Simulation summary

Calculations on CdPbSe2 in Pmc21 with DFT (PBEsol) yield a ΔE_f of -0.43 eV per atom.

Calculations on Pt3TeS5 in Cm with HSE06+D3(BJ) yield a ΔE_f of -0.50 eV per atom.

With HSE06 hybrid DFT, we obtain for Sc2Rh2Zn in Immm (remark: doubtful: it includes the strain energy of another functional's geometry) a ΔE_f of -0.94 eV per atom.

Calculations on KScCdF6 in P312, trigonal with DFT (PBEsol) yield a ΔE_f of -3.12 eV per atom.